Computed values

compound	space group	case	method	remark	result
rhombohedral AuPdPt2Mg4	No. 166	-	r²SCAN+SOC	-	D(E) averaged from about 0.2 eV below to about 0.2 eV above EF 0.358 states/eV per atom
tetragonal ZrY2Sb3	No. 139	-	PBEsol	-	D(E) averaged from about 0.2 eV below to about 0.2 eV above EF 0.369 states/eV per atom; arithmetic mean of the Voigt and Reuss shear moduli 41.66 GPa; VRH Young's modulus 105.7 GPa; second-order elastic constant C11 127.9 GPa; second-order elastic constant C12 81.70 GPa; second-order elastic constant C13 17.66 GPa
monoclinic Sc3SiTe2(010)	No. 12	18.0 Å slab	HSE06	-	D(E) averaged from about 0.2 eV below to about 0.2 eV above EF 0.349 states/eV per atom
cubic Co3Rh(311)	No. 221	6.5 Å slab	BLYP	-	D(E) averaged from about 0.2 eV below to about 0.2 eV above EF 1.313 states/eV per atom; spin polarisation of the electronic states near the Fermi level -57.65 %; maximum local spin moment 1.881 μ_B
cubic Sn2Sc6N(111)	No. 225	5.1 Å slab	HSE12	-	D(E) averaged from about 0.2 eV below to about 0.2 eV above EF 0.630 states/eV per atom
trigonal Al2GaN2P	No. 156	-	r²SCAN+D3(BJ)	-	D(E) averaged from about 0.2 eV below to about 0.2 eV above EF 0.061 states/eV per atom
Y2PtTe	-	(11-20) film, about 10 Å thick (on the ordered crystal's own axes)	HSEsol+SOC	-	D(E) averaged from about 0.2 eV below to about 0.2 eV above EF 0.422 states/eV per atom
tetragonal CuPrSb2(100)	No. 129	6.5 Å slab	PBEsol	-	D(E) averaged from about 0.2 eV below to about 0.2 eV above EF 2.007 states/eV per atom; spin polarisation of the electronic states near the Fermi level 71.90 %; maximum local spin moment 2.028 μ_B
monoclinic Zn3NiY(100)	No. 11	12.1 Å slab	HSE06	-	D(E) averaged from about 0.2 eV below to about 0.2 eV above EF 0.471 states/eV per atom
tetragonal Mo3W5	No. 123	-	r²SCAN+SOC	doubtful	D(E) averaged from about 0.2 eV below to about 0.2 eV above EF 0.414 states/eV per atom
U2Ir2Sn	P4/mbm	(100) surface, 3.8 Å film	BEEF-vdW	-	D(E) averaged from about 0.2 eV below to about 0.2 eV above EF 1.665 states/eV per atom; spin polarisation of the electronic states near the Fermi level 54.67 %; maximum local spin moment 2.130 μ_B
hexagonal NbZr3C2N2	No. 187	-	OFR2	-	D(E) averaged from about 0.2 eV below to about 0.2 eV above EF 0.374 states/eV per atom
BaZn2AlSn	I4mm	(100) surface, 9.2 Å film	r²SCAN+D3(BJ)+SOC	-	D(E) averaged from about 0.2 eV below to about 0.2 eV above EF 0.417 states/eV per atom
orthorhombic In2MgSr8(010)	No. 71	9.6 Å slab	r²SCAN	-	D(E) averaged from about 0.2 eV below to about 0.2 eV above EF 0.768 states/eV per atom
orthorhombic ZnTi2Ge3(010)	No. 38	5.5 Å slab	SG4	doubtful: the cells may differ in a second way, such as a distortion that only some of them made, so their differences needn't come from the stated change	D(E) averaged from about 0.2 eV below to about 0.2 eV above EF 1.068 states/eV per atom
TiNi2Sn	Fm-3m	(110) surface, 4.3 Å film	r²SCAN	-	D(E) averaged from about 0.2 eV below to about 0.2 eV above EF 0.894 states/eV per atom
Ba2AuO4	I4/mmm	(001) surface, 19.3 Å film	HSE12s	-	D(E) averaged from about 0.2 eV below to about 0.2 eV above EF 0.046 states/eV per atom
tetragonal Tl2Pd(101)	No. 140	10.9 Å slab	r²SCAN	doubtful	D(E) averaged from about 0.2 eV below to about 0.2 eV above EF 0.488 states/eV per atom
tetragonal Ni4Pt5Fe4(101)	No. 87	3.4 Å slab	PBEsol	-	D(E) averaged from about 0.2 eV below to about 0.2 eV above EF 1.143 states/eV per atom; spin polarisation of the electronic states near the Fermi level -63.69 %; maximum local spin moment 3.159 μ_B
MnNi5	P-62m	(10-10) surface, 11.1 Å film	optB88-vdW	-	D(E) averaged from about 0.2 eV below to about 0.2 eV above EF 1.462 states/eV per atom; spin polarisation of the electronic states near the Fermi level -57.32 %; maximum local spin moment 3.125 μ_B
tetragonal SnPt4(100)	No. 87	9.4 Å slab	MS0	-	D(E) averaged from about 0.2 eV below to about 0.2 eV above EF 0.800 states/eV per atom
tetragonal Pt2PuSi2	No. 129	-	SOGGA	not the ground state	D(E) averaged from about 0.2 eV below to about 0.2 eV above EF 2.230 states/eV per atom; spin polarisation of the electronic states near the Fermi level 76.04 %; maximum local spin moment 5.025 μ_B
tetragonal MoW2(101)	No. 139	11.9 Å slab	r²SCAN+SOC	-	D(E) averaged from about 0.2 eV below to about 0.2 eV above EF 0.684 states/eV per atom
monoclinic MoW4Nb(100)	No. 12	3.9 Å slab	SG4	-	D(E) averaged from about 0.2 eV below to about 0.2 eV above EF 0.993 states/eV per atom
monoclinic Ga2Ni8Sb(001)	No. 12	5.5 Å slab	PBEsol	-	D(E) averaged from about 0.2 eV below to about 0.2 eV above EF 1.094 states/eV per atom
tetragonal InZn2Mg3(110)	No. 123	6.9 Å slab	LDA (VWN)	doubtful	D(E) averaged from about 0.2 eV below to about 0.2 eV above EF 0.367 states/eV per atom
trigonal GaRu3Ti2(10-10)	No. 164	11.1 Å slab	r²SCAN	-	D(E) averaged from about 0.2 eV below to about 0.2 eV above EF 0.429 states/eV per atom
InCuTiMg	-	(110)-oriented film, about 11 Å thick, with aluminum in place of the outermost indium	HSE06	-	D(E) averaged from about 0.2 eV below to about 0.2 eV above EF 0.343 states/eV per atom; spin polarisation of the electronic states near the Fermi level 6.97 %; maximum local spin moment 1.147 μ_B
ZrCu2Ga	P63/mmc	(10-10) surface, 7.2 Å film	LDA	-	D(E) averaged from about 0.2 eV below to about 0.2 eV above EF 0.554 states/eV per atom
tetragonal Mg3Ge2(100)	No. 96	8.0 Å slab	rMS-RPBEl	-	D(E) averaged from about 0.2 eV below to about 0.2 eV above EF 0.187 states/eV per atom
tetragonal CrMo2W(110)	No. 123	8.7 Å slab	PBEsol	-	D(E) averaged from about 0.2 eV below to about 0.2 eV above EF 0.976 states/eV per atom
orthorhombic In2AgNi	No. 44	-	mBEEF	-	D(E) averaged from about 0.2 eV below to about 0.2 eV above EF 0.427 states/eV per atom; ⟨vF⟩ 7.481 10⁵ m/s